[r²SCAN+rVV10] Gd(C2O4)Cl·3H2O (space group No. 14): energy above the convex hull = 17 meV atom⁻¹, E_coh = 4.80 eV atom⁻¹, theoretical density = 3.15 g/cc
[DFT (r2SCAN)] Gd3Pd6Sb5 (space group Pmmn): occupation n_5s per Sb atom = 1.5, mean energy of the filled antimony 5s states measured from the Fermi level = -10.06 eV, occupation n_5p per Sb atom = 3.5, mean energy of the filled antimony 5p states measured from the Fermi level = -3.58 eV
[DFT (r2SCAN)] ScPd15Zn4 (space group P4/mmm): atomic volume = 14.8 Å³/atom
[DFT (r2SCAN)] IrNi2La (space group No. 166): spectral width of the indefinite-permittivity range = 0.00 eV, ⟨ε_2^inter⟩ (800–2500 nm) = 36
[r²SCAN+rVV10] La8GeSb3Te4 (space group R-3m): occupation n_5d per La atom = 2.0, occupation n_4f per La atom = 0.2, mean energy of the filled lanthanum 4f states measured from the Fermi level = -2.00 eV, occupation n_4s per Ge atom = 1.4, mean energy of the filled germanium 4s states measured from the Fermi level = -7.72 eV, occupation n_4p per Ge atom = 3.1
[DFT (r2SCAN)] Bi2InPd5 (space group No. 139): absolute value of the nuclear quadrupole coupling constant of bismuth = 115 MHz, frequency of the uppermost Bi NQR line = 19.2 MHz
[r²SCAN+rVV10] MnSbSe2I (space group No. 12): average Bader volume per Mn atom = 12.8 Å3, average Bader volume per Sb atom = 24.2 Å3, average Bader volume per Se atom = 29.0 Å3, average Bader volume per I atom = 39.7 Å3
[DFT (r2SCAN)] Zn5Pt (space group No. 189): plasma energy ħω_p = 7.61 eV, RMS Fermi velocity = 11.3 ×10⁵ m/s, interconnect figure of merit ρλ = 9.79 ×10⁻¹⁶ Ω m², ω_p,min = 7.15 eV, max. plasma freq. = 8.46 eV, resistivity × MFP along the best axis = 8.17 ×10⁻¹⁶ Ω m²
[DFT (r2SCAN)] Cs2BaPa2O7 (space group I4/mmm): formation energy per atom = -3.30 eV atom⁻¹
[r²SCAN+U] Np3CuK4O12 (space group No. 139): formation energy per atom = -2.51 eV atom⁻¹
[r²SCAN+U] CrBaO3 (space group No. 20): C44 = 68.9 GPa, C55 = 62.9 GPa, C66 = 77.8 GPa
[DFT (r2SCAN)] Sn6Ag3Li17 (space group No. 157): d_NN(Ag–Sn) = 2.72 Å, d_NN(Li–Sn) = 2.74 Å, Li–Li nearest-neighbor distance = 2.76 Å, d_NN(Li–Ag) = 2.77 Å